Calculated properties

NbSi2 (space group P6222, No. 180), vacancy-mediated migration of potassium, on Si's site, paired with a vacancy of Si, rich limits set by the pure elements or spontaneous vacancies, ignoring other compounds; RPBE on r2SCAN geometries (remark: the same calculation in r2SCAN missed its lab check; diffusion in real samples may be far faster); activation energy of diffusion with equilibrium vacancies (Nb-rich): 1.74 eV; activation energy of diffusion with equilibrium vacancies (Si-rich): 2.53 eV
MoC (space group P-6m2, No. 187), vacancy-mediated migration of palladium, on C's site, paired with a vacancy of C, rich limits set by the pure elements or spontaneous vacancies, ignoring other compounds; r²SCAN (remark: this method missed its lab check; an upper bound; diffusion in real samples may be far faster); activation energy of diffusion with equilibrium vacancies (Mo-rich): 3.87 eV; activation energy of diffusion with equilibrium vacancies (C-rich): 4.29 eV
Ti2CN (space group I41/amd), K migration by the vacancy mechanism, an ordered alloy, on Ti's site, paired with a vacancy of Ti; optB86b-vdW on r2SCAN geometries (remark: the same calculation in r2SCAN missed its lab check; diffusion in real samples may be far faster); activation energy of diffusion with equilibrium vacancies (against bulk Ti): 9.82 eV
TiC (space group Fm-3m, No. 225), vacancy-mediated migration of palladium, on C's site, paired with a vacancy of C, rich limits set by the pure elements or spontaneous vacancies, ignoring other compounds; r²SCAN (remark: this method missed its lab check; diffusion in real samples may be far faster); activation energy of diffusion with equilibrium vacancies (Ti-rich): 2.66 eV; activation energy of diffusion with equilibrium vacancies (C-rich): 3.46 eV
CoSi2 (space group Fm-3m, No. 225), vacancy-mediated migration of platinum, starting from Pt on Si's site and a vacancy of Si, whose lowest pair has Pt moved to Co's site, rich limits set by the pure elements or spontaneous vacancies, ignoring other compounds; r²SCAN (remark: this method missed its lab check; a structure wasn't relaxed in its final electronic state; an upper bound; diffusion in real samples may be far faster); activation energy of diffusion with equilibrium vacancies (Co-rich): 2.88 eV; activation energy of diffusion with equilibrium vacancies (Si-rich): 3.50 eV
CuAl2 (space group I4/mcm), V migration by the vacancy mechanism, on Al's site, paired with a vacancy of Al, rich limits set by the pure elements or spontaneous vacancies, ignoring other compounds; r²SCAN (remark: this method missed its lab check; an upper bound; diffusion in real samples may be far faster); activation energy of diffusion with equilibrium vacancies (Cu-rich): 1.77 eV; activation energy of diffusion with equilibrium vacancies (Al-rich): 2.01 eV
Al3Nb (space group I4/mmm, No. 139), vacancy-mediated migration of yttrium, on Al's site, paired with a vacancy of Al, rich limits set by the pure elements or spontaneous vacancies, ignoring other compounds; optB86b-vdW on r2SCAN geometries (remark: the same calculation in r2SCAN missed its lab check; diffusion in real samples may be far faster); activation energy of diffusion with equilibrium vacancies (Nb-rich): 2.92 eV; activation energy of diffusion with equilibrium vacancies (Al-rich): 3.48 eV
TaN (space group P-62m, No. 189), vacancy-mediated migration of magnesium, on Ta's site, paired with a vacancy of Ta, rich limits set by the pure elements or spontaneous vacancies, ignoring other compounds; RPBE on r2SCAN geometries (remark: the same calculation in r2SCAN missed its lab check; may not be converged with the cell's size; diffusion in real samples may be far faster); activation energy of diffusion with equilibrium vacancies (Ta-rich): 6.31 eV; activation energy of diffusion with equilibrium vacancies (N-rich): 4.34 eV